Crystal  Theory  Remark  Result
C2/c Nb2O5(100) on R-3c AlF3(0001)  r2SCAN+rVV10  -  work of separation per unit area 1.37 J m⁻²; smallest cross-interface atomic separation 1.76 Å; interface dipole potential -1.85 eV
Cu3Au-type VIr₃(110)/cubic aluminum phosphide (110) junction  r2SCAN+rVV10  this method failed a lab check: work of separation  work of separation per unit area 3.82 J m⁻²
rhombohedral bismuth(011̄2)/M-GdNbO₄(110) junction  r2SCAN+rVV10  this method failed a lab check: work of separation  work of separation per unit area 0.57 J m⁻²
monoclinic alumina(100)/tetragonal krypton difluoride (112) junction  r2SCAN+rVV10  -  work of separation per unit area 0.27 J m⁻²; smallest cross-interface atomic separation 1.98 Å; interface dipole potential 0.18 eV
tetragonal lanthanum oxyfluoride (001)/t-HfO₂(001) junction  r2SCAN+rVV10  -  work of separation per unit area 1.86 J m⁻²; smallest cross-interface atomic separation 2.07 Å; interface dipole potential -0.70 eV
I4/mmm SrGa4(101) on P6/mmm NbB2(10-11)  r2SCAN+rVV10  -  work of separation per unit area 2.12 J m⁻²; smallest cross-interface atomic separation 2.24 Å; contact potential difference 0.09 eV
Pnma CaTiO3(010) on C2/c BiO2(100)  r2SCAN+rVV10  -  work of separation per unit area 1.16 J m⁻²; smallest cross-interface atomic separation 2.01 Å; interface dipole potential 1.54 eV
chalcopyrite silver indium telluride (001)/tetragonal tin(IV) fluoride (001) junction  r2SCAN+rVV10  -  work of separation per unit area 0.10 J m⁻²; smallest cross-interface atomic separation 3.20 Å; interface dipole potential -1.33 eV